Computed values

DFT (r2SCAN) run on Ta2WRe in No. 225 finished: bulk modulus B_0 = 280 GPa
DFT (r2SCAN) run on RbNbTeO6 in Imma, (010) surface finished: surface energy per unit area = 1.04 J/m²
r²SCAN+rVV10 run on Sc6GeTe5 in No. 12 finished: V/N = 24.6 Å^3/atom
the Boltzmann equation for a metal (on r²SCAN's electron-phonon coupling, with PBEsol's spin-orbit correction) run on Y3HfN4 in No. 65 finished: electron MFP at 300 K (r²SCAN, incl. SOC correction if any) = 12.8 nm, phonon-limited electrical resistivity at 300 K = 15.52 micro-ohm cm, r2SCAN resistivity of a square wire of width 8 nm at 300 K, including any spin-orbit correction = 33.3 micro-ohm cm, r2SCAN Drude scattering time τ of electrons at 300 K, including any SOC correction = 13.1 fs, ρ_max/ρ_min over directions (r2SCAN, SOC-corrected where applicable) = 1.03, phonon-limited resistivity at 300 K along the most conductive direction (r2SCAN, with any spin-orbit correction) = 15.35 micro-ohm cm